First-principles data

At the a calculation of effective masses (r²SCAN on HSE06+D3's structure, without spin-orbit coupling) level, monoclinic ordered Hg₀.₅Cd₀.₅I₂ (C2/m, No. 12) shows a lowest hole effective mass in any crystal direction of 0.84 mₑ, a largest principal effective mass of holes of 1.92 mₑ, an energy separation between the highest and second-highest valence bands at the VBM k-point of 0.05 eV, a minimum CB to CB+1 separation ΔE_min around the CBM of 1.23 eV, a minimum VB1–VB2 splitting over states near the VBM of 0.00 eV and a magnitude of the exchange splitting of the conduction band edge of 0.00 eV.